Computed values

When hexagonal Th3MgBi5 (space group P6_3/mcm) is calculated with r²SCAN+rVV10, the energy of formation is -0.66 eV/atom.

When orthorhombic CrAl6 (space group Cmcm) is calculated with DFT-r2SCAN, the energy of formation is -0.04 eV/atom.

When Ni2FeO4 (space group Fd-3m) is calculated with r²SCAN+U, the energy of formation is -1.32 eV/atom.

When orthorhombic magnesium hydride (space group Pbca) is calculated with DFT-r2SCAN, the energy of formation is -0.22 eV/atom. Experiment gives MgH2 (P42/mnm) a formation enthalpy of -74.7 kJ/mol (from hydrogen absorption/desorption, DSC and Sieverts).

When CsScTe2 (space group P63/mmc) (no spin) is calculated with DFT-r2SCAN, the energy of formation is -1.47 eV/atom.

We ran DFT-r2SCAN on Pr24Mg7Al (space group P4/mmm) and found that its energy of formation is -0.05 eV/atom.

We ran r²SCAN+D4 on Pr3P2 (space group R-3m) and found that its energy of formation is -1.39 eV/atom.

When SrNi2Si (space group Pmmn) is calculated with DFT-r2SCAN, the energy of formation is -0.51 eV/atom.

When triclinic FeZr11Sn4O32 (space group P1) is calculated with DFT-r2SCAN, the energy of formation is -3.08 eV/atom.

When TiTaSbO6 (space group Cc) is calculated with DFT-r2SCAN, the energy of formation is -2.72 eV/atom.

We ran DFT-r2SCAN on V7Pt (space group Im-3m) and found that its energy of formation is -0.25 eV/atom.

When triclinic BaMg3GeN4 (space group P-1) is calculated with DFT-HSE06, the energy of formation is -0.73 eV/atom.

When monoclinic Fe8Al2Si (space group C2/m) is calculated with DFT-r2SCAN, the energy of formation is -0.17 eV/atom.

We ran DFT-r2SCAN on orthorhombic Mg4TeSe2S (space group Pmn2_1) and found that its energy of formation is -1.40 eV/atom.

When tetragonal Ca4Sb2Te (space group I-42d) is calculated with r²SCAN+rVV10, the energy of formation is -1.44 eV/atom.

When rhombohedral trithiazyl trifluoride (space group R-3) is calculated with HSE06+D3, the energy of formation is -0.34 eV/atom.

We ran DFT-r2SCAN on 2H-silver gallium oxide (space group P6_3/mmc) and found that its energy of formation is -1.42 eV/atom.

When monoclinic Hf12Sn3TaO32 (space group C2) is calculated with DFT-r2SCAN, the energy of formation is -3.34 eV/atom.

When GeW2O8 (space group P2/c) is calculated with DFT-HSE06, the energy of formation is -1.87 eV/atom.

When orthorhombic Rb2LiAsO4 (space group Cmc2_1) is calculated with DFT-r2SCAN, the energy of formation is -1.94 eV/atom.

When monoclinic Cu2MgSiTe2S2 (space group C2) is calculated with DFT-r2SCAN, the energy of formation is -0.55 eV/atom.

When triclinic ordered NiGe0.125Si0.875 (space group P-1) is calculated with DFT-r2SCAN, the energy of formation is -0.44 eV/atom.

When orthorhombic FeCo2Sn3 (space group Cmmm) is calculated with DFT-r2SCAN, the energy of formation is 0.06 eV/atom.

We ran r²SCAN+rVV10 on defect chalcopyrite HgAl2Se4 (space group I-4) and found that its energy of formation is -0.81 eV/atom.